{"compound": "SiF4* → SiF3* + F* on Mo(321) already carrying 16.2 × 10¹⁴ Si adatoms/cm²", "system": "supercell area of 1.11 nm²", "method": "optB88-vdW//rev-vdW-DF2", "remark": "the same calculation in rev-vdW-DF2 missed its lab check on clean surfaces' barriers; the clean surface's value is doubtful; it binds differently on the clean surface", "ETS(covered) − ETS(clean), both relative to the gas phase [eV]": 1.03}
{"compound": "tungsten", "space_group": "Im-3m", "system": "W-site Mo impurity at the edge dislocation (b = 1/2⟨111⟩), dislocation with b = 1/2⟨111⟩ lying along ⟨112⟩ in the (110) slip plane, defect–image distance 7.7 Å along the line", "method": "PBEsol", "remark": "the same calculation in r2SCAN missed its lab check", "binding energy to the dislocation (positive = attractive) [eV]": 0.13}
{"compound": "amorphous In-Zn oxide (In:Zn = 1:3)", "system": "10 O atoms (those within 4 Å of the defect) at interstitial H (charge -1; as H on metal; nearest metals Zn at 1.6 Å, Zn at 1.8 Å, Zn at 1.8 Å, Zn at 2.5 Å and Zn at 3.3 Å)", "method": "r2SCAN", "remark": "not checked against measurements; a learned potential made the glass; usually not the lowest form at this charge; without the cell's charged background, about 0.2 eV higher per unit of positive charge", "mean initial-state ΔEB(O 1s) relative to the same atoms with no defect [eV]": -0.20}
{"compound": "zirconium cobalt silicide (ZrCo2Si2)", "space_group": "I4/mmm", "system": "r2SCAN lattice parameters and atomic positions", "method": "r2SCAN + Boltzmann transport with a constant mean free path", "remark": "not checked against measurements", "transverse orbital magnetoresistance Δρ/ρ at Bλ = 100 T nm (averaged over three axes) [%]": 0.83, "transverse orbital magnetoresistance Δρ/ρ at Bλ = 1000 T nm (averaged over three axes) [%]": 29, "ordinary (orbital) longitudinal magnetoresistance averaged over three axes at a field–mean-free-path product of 100 T nm [%]": 0.32, "ordinary (orbital) longitudinal magnetoresistance averaged over three axes at a field–mean-free-path product of 1000 T nm [%]": 8.5}
{"compound": "bare Co(0001) surface", "system": "etch step CH3F(g) → CH3 (on 3 Co) + F (on 3 Co) (CH3F breaking its C-F bond), 0.84 nm² supercell", "method": "rev-vdW-DF2//r2SCAN+rVV10", "remark": "not checked against measurements", "reaction barrier with respect to the adsorbed reactant [eV]": 1.03, "ETS relative to the separated reactants [eV]": 0.83, "reverse barrier [eV]": 2.22, "overall barrier (largest rise from any state to a later one) [eV]": 1.03}
{"compound": "cubic Sc2O3", "space_group": "Ia-3", "system": "vacancy of Sc, charge -3, on the Sc site with 6 O at 2.12 Å, atom: O with 3 Sc at 1.97 to 2.08 Å, 2.4 Å from the defect", "method": "HSE06 ΔSCF on r2SCAN geometries", "remark": "such values missed their lab check", "O 1s binding energy shift with respect to the pristine bulk [eV]": -1.47}
{"compound": "4H-silicon carbide", "system": "(Ti_{Si}–C_{i}) defect complex, 4H polytype, charge -2, Cs symmetry, atom: the defect's C, with 1 C, 2 Si and 1 Ti as neighbours", "method": "r2SCAN", "Einstein frequency along the stiffest axis (all other atoms fixed) [cm-1]": 1114, "ν̃_E (intermediate-stiffness axis, all other atoms fixed) [cm-1]": 643, "Einstein-oscillator wavenumber ν̃_E for one atom vibrating along its axis of smallest force constant in an otherwise rigid lattice [cm-1]": 610}
{"compound": "Si dangling bond with two C back-bonds and one N back-bond near the nitridated SiO2/4H-SiC(11-20) interface", "system": "0.6 Å into the 4H-SiC from interface 1, total charge 0, reaction: Si• + H2O → Si-OH + H", "method": "HSE06", "remark": "one path at one site in one model; an end point may not be fully relaxed; not checked against measurements", "energy change of the reaction (products minus reactants) [eV]": 0.07}
{"compound": "PtSi(011) surface reaction cyclo[CH(SiH2)CHCHCHCH]* → cyclo[CH(SiH)CHCHCHCH]* + H* (silicon termination, unit cell with b < a < c)", "method": "optB88-vdW//rev-vdW-DF2", "remark": "not checked against measurements", "reaction energy at infinite separation of the adsorbed species [eV]": -0.18}
{"compound": "silicon", "system": "(In_{Si}–Fe_{i}) defect complex, charge +1, spin 2, about Cs symmetry, nucleus: Si with 4 Si at 2.36 to 2.41 Å and 1 Fe at 2.83 Å, 2.83 Å from the atom with the most spin", "method": "DD-PBE0 on HSE06 geometries", "remark": "the isotropic part lacks core polarization", "isotropic HFCC of ²⁹Si [MHz]": -4.98, "anisotropic ²⁹Si hyperfine constant b (A∥ = a + 2b) [MHz]": 0.48}
{"compound": "gas-phase ion-pair formation e⁻ + FeCpH(CO)2 → FeH(CO)2⁺ + Cp⁻ + e⁻", "method": "r2SCAN-D4//ωB97X-D3(BJ)", "remark": "not checked against measurements; a ground state's spin is unsure; a structure keeps a stray imaginary mode", "reaction threshold energy from thermochemistry at 0 K [eV]": 10.47}
{"compound": "a-InGaZnO4 at a low density of 5.53 g/cm³", "system": "O atom (bonded to 1 In, 1 Ga and 2 Zn; 3.21 Å from the defect) at an O vacancy holding two H (charge 0; as two H on metals; the missing O was bonded to 4 In; nearest metals In at 2.1 Å, In at 2.3 Å, In at 2.3 Å, In at 2.5 Å and Zn at 3.5 Å)", "method": "r2SCAN", "remark": "not checked against measurements; a learned potential made the glass; the structure isn't a minimum in HSE06; with the core hole its sign may differ", "ΔEB(O 1s, initial state) with respect to the pristine-film O average [eV]": -0.15, "change in the atom's initial-state O 1s binding energy on introducing the defect [eV]": 0.13}
{"compound": "Al8Mo3 intermetallic", "space_group": "C2/m", "system": "Al_{i} center, β = 101°", "method": "PBEsol + transition-state theory with r2SCAN vibrations", "remark": "the same calculation in r2SCAN missed its lab check on diffusion in compounds", "log10(D_defect,a / cm² s⁻¹) at 300 °C": -12.8}
{"compound": "F⁻-mediated splitting of Si(OH)3-OSi(OH)F2 (SiO2 model cluster) at its Si–O bond under aqueous conditions", "system": "with 3 extra explicit water molecules and 1 M etchant, via an associative route", "method": "ωB97M-V/C-PCM//B3LYP-D4", "remark": "this method missed its lab check", "ΔG(separated reactants → reactant complex) at 25 °C [kJ/mol]": -17.6, "first transition-state free energy referenced to the reactants at infinite separation (silicon–fluorine bond formation, 25 °C) [kJ/mol]": 20.4, "Gibbs energy of the addition intermediate at 25 °C measured from the isolated reactants [kJ/mol]": -9.8, "ΔG of TS2 vs. separated reactants (Si–O cleavage, 25 °C) [kJ/mol]": 20.7, "relative free energy of the product complex (PC) at 25 °C, with the sum of the isolated reactants set to zero [kJ/mol]": -4.4}
{"compound": "In on Si's site near the interface of SiO2 on Si(001)", "system": "3.6 Å into the Si from interface 1", "method": "TASK", "remark": "one site in one model; shallow levels aren't counted", "stable charge state q for EF = EV (Si) [e]": 0.00, "equilibrium charge state at EF = EC in Si [e]": -1}
{"compound": "single Sn atom on free-standing monolayer 1H-MoSe2 with a V_MoSe3 vacancy complex (one Mo and three neighbouring Se, cut from the upper face)", "system": "at the saddle point for penetration through the sheet", "method": "r2SCAN+rVV10", "remark": "the top is a crossing of two electronic states", "z (mid-plane of the sheet = 0) [angstrom]": -1.20, "q_Bader(Sn) [e]": 0.66, "Hirshfeld magnetic moment of Sn [μ_B]": 0.02, "total magnetisation [μ_B]": 0, "shortest Sn–Se interatomic distance [angstrom]": 2.59, "shortest Sn–Mo interatomic distance [angstrom]": 2.67}